Computed values

Formula; System; Method; Remark; Result
Mg on Hf's site near the interface of monoclinic HfO2(001) on amorphous SiO2; d = 1.2 Å from interface 2 into the monoclinic HfO₂ layer, site with 7 O nearest neighbours; TASK; "one site in one model; involves a charge at which the stack's own anions bond to each other; the same calculation in HSE06 missed its lab check"; "effective correlation energy U (negative for negative-U behavior), charge state +1 -0.31 eV; effective correlation energy U (negative for negative-U behavior), charge state 0 0.08 eV; effective correlation energy U (negative for negative-U behavior), charge state -1 0.60 eV"
missing Si atom close to the Si₄O₅N₂/Si(001) heterointerface; 3.4 Å on the Si side of interface 1, site bonded to 4 Si atoms; r2SCAN meta-GGA; "one site in one model; a nearby site is lower; a lower state of another sort isn't counted; a broken-symmetry spin state; the same calculation in HSE06 missed its lab check"; "effective correlation energy U (negative for negative-U behavior), charge state +1 0.15 eV; effective correlation energy U (negative for negative-U behavior), charge state 0 0.62 eV"
near-interfacial N_i defect in an a-Al₂O₃/a-InGa₃Zn₂O₈ stack; 0.7 Å into the amorphous InGa3Zn2O8 from interface 2, bonded to 1 In + 2 O at charge +3, bonded to 1 Ga + 1 O + 2 Zn at charge -1; TASK; "one site in one model; includes a wider rearrangement of the stack; the same calculation in HSE06 missed its lab check"; "effective correlation energy U (negative for negative-U behavior), charge state +1 0.61 eV; effective correlation energy U (negative for negative-U behavior), charge state 0 0.59 eV"
interstitial oxygen close to the interface of a HfO₂/SiO₂ bilayer on (001)-oriented Si₀.₅Ge₀.₅ biaxially strained to the Si lattice constant; a-SiO₂ region, 0.1 Å from interface 1 (top face of Si₀.₅Ge₀.₅(001) facing SiO₂), 2×Si at q = 0, 2×Si at q = -2; HSE06 hybrid DFT; "one site in one model; the defect moves or rebonds away from this site; not converged with the cell's size; this method missed its lab check"; effective correlation energy U (negative for negative-U behavior), charge state -1 -0.91 eV
O vacancy near the interface in HfO₂/SiO₂/Si(110); 0.2 Å past interface 1, in the a-SiO₂ film covering the top (110) face of Si, site's bonded neighbours: 2 Si; HSE06 hybrid DFT; "one site in one model; not converged with the cell's size; this method missed its lab check"; "effective correlation energy U (negative for negative-U behavior), charge state +1 -2.65 eV; effective correlation energy U (negative for negative-U behavior), charge state -1 -1.74 eV"
C_Si substitutional defect near the SiO₂-on-4H-SiC polar-face interfaces (model 3); 1.6 Å from the SiO₂/4H-SiC(0001̄) interface (C face, interface 2), on the SiC side, site bonded to 4 C; TASK; "one site in one model; includes a wider rearrangement of the stack; the same calculation in HSE06 missed its lab check"; effective correlation energy U (negative for negative-U behavior), charge state -1 -0.32 eV
oxygen vacancy near the HfO₂/GaN(0001) interface; a-HfO₂/GaN(0001) Ga-face, interface 1, 3.3 Å into the a-HfO₂, site bonded to 4 Hf; r2SCAN meta-GGA; "one site in one model; not converged with the cell's size; the same calculation in HSE06 missed its lab check"; "effective correlation energy U (negative for negative-U behavior), charge state 0 0.96 eV; effective correlation energy U (negative for negative-U behavior), charge state -1 -0.40 eV"
an O vacancy near the interface of monoclinic ZrO2(001) on amorphous SiO2; 0.8 Å into the monoclinic ZrO2 from interface 2, at a site bonded to 2 Zr; HSE06 hybrid DFT; "one site in one model; a lower electronic state wasn't relaxed; this method missed its lab check"; effective correlation energy U (negative for negative-U behavior), charge state -1 0.52 eV
an As vacancy near the interface of pseudomorphic In0.5Ga0.5P on GaAs(001); 2.1 Å into the GaAs from interface 1, at a site bonded to 4 Ga; TASK; "one site in one model; the same calculation in HSE06 missed its lab check"; "effective correlation energy U (negative for negative-U behavior), charge state +2 -0.36 eV; effective correlation energy U (negative for negative-U behavior), charge state +1 1.10 eV; effective correlation energy U (negative for negative-U behavior), charge state 0 0.00 eV"
W_Ga defect near the interface between amorphous HfO₂ and the amorphous InGa₃Zn₂O₈ beneath it; distance to interface 2 = 0.9 Å, in a-InGa₃Zn₂O₈, O coordination number 4; TASK; "one site in one model; includes a wider rearrangement of the stack; not converged with the cell's size"; effective correlation energy U (negative for negative-U behavior), charge state +2 0.95 eV
missing Si atom close to the Si₃N₄/Si(111) heterointerface; 0.7 Å into the Si from interface 1, at a site bonded to 1 N + 3 Si; HSE06 hybrid DFT; "one site in one model; a nearby site is lower; a lower state of another sort isn't counted; this method missed its lab check"; effective correlation energy U (negative for negative-U behavior), charge state -1 0.51 eV
Zn_Hf defect near the interface between amorphous HfO₂ and the amorphous In₃GaZn₂O₈ beneath it; distance to interface 2 = 1.7 Å, in a-HfO₂, O coordination number 6; HISS; "one site in one model; involves a charge at which the stack's own anions bond to each other; not converged with the cell's size; the same calculation in HSE06 missed its lab check"; "effective correlation energy U (negative for negative-U behavior), charge state +1 -1.05 eV; effective correlation energy U (negative for negative-U behavior), charge state -1 -0.70 eV"